DFT results

## Li2RaPbSe4 in I-42m
PBEsol results
lowest optical phonon at the zone centre (negative if imaginary): 49.87 cm⁻¹

## WCrFe in Imma
PET-OMat-S (machine-learned potential) results
remark: without LO-TO splitting
top optical phonon: 355 cm-1